* 29ZrO2·28TiO2·23SrO·20SiO2 glass: r2SCAN+rVV10 (remark: a learned potential made the glass) mean Born charge of O -2.23 e, mean Born charge of Si 3.51 e, mean Born charge of Sr 2.62 e, mean Born charge of Ti 4.39 e, mean Born charge of Zr 4.89 e